Compound  Case  Functional  Remark  Quadrupole coupling C_Q of ⁶⁷Zn [MHz]  Field-gradient asymmetry η
glassy InGaZnO₄  Zn atom (bonded to 4 O at 1.87 to 2.14 Å), pristine structure from quench run 3  r2SCAN  such values missed their lab check; a learned potential made the glass  -26.0  0.83